An In atom (bonded to 6 O; 3.57 Å from the defect) at an O vacancy holding one H (charge +1; as H on metal; the missing O was bonded to 3 In and 1 Ga; nearest metals Ga at 1.9 Å, In at 2.2 Å, In at 2.4 Å, In at 2.6 Å and Zn at 3.3 Å) in InGaZnO4 in a low-density amorphous state at 5.53 g/cm³ was studied in HSE06 on r2SCAN geometries (remark: such values missed their lab check, which had only other elements; a learned potential made the glass; includes a lasting rearrangement of the glass), where its quadrupole coupling C_Q of ¹¹⁵In equals -121 MHz.